First-principles data

hexagonal CdFGeKO3 [P-6m2, hexagonal] by GGA-PBEsol → electron band mass 0.29 m0
triclinic C16H8F6O6S2 [P-1, triclinic], pressure: 1.5 GPa by DD-r2SCANH → computed band gap 3.91 eV
Pb2GeSi [R3m] by r²SCAN → density of states within about 0.2 eV of the Fermi energy 0.208 states/eV per atom
orthorhombic N4TiVZr [Cmc21, orthorhombic] by HISS → density of states within about 0.4 eV of the Fermi energy 0.080 states/eV per atom